Computed values

Task: estimate the ωB97M-V/SMD//B3LYP-D4 result for the aqueous cleavage of the Sn-O bond of Sn(CH3)(OH)2-OSn(OH)2CH3 (a cluster model of a tin-oxo resist) by HCl (3 further explicit waters, etchant at 1 mol/L, its parts already together, a path on which the metal first binds the new group) (remark: this method missed its lab check; the metal has fewer neighbors than in many solids, so may react far more easily than its film; the metal may hold too few waters; ωB97M-V's barriers on metals are below measured ones; forms with a further bridge, which can be much lower, were left out).
Answer: gas-phase electronic part of the Gibbs energy barrier at 25 °C 19.4 kJ/mol, continuum solvation part of the Gibbs energy barrier at 25 °C 16.4 kJ/mol, zero-point part of the Gibbs energy barrier at 25 °C -6.4 kJ/mol, thermal enthalpy part of the Gibbs energy barrier at 25 °C -2.7 kJ/mol and entropic (-TΔS) part of the Gibbs energy barrier at 25 °C 5.2 kJ/mol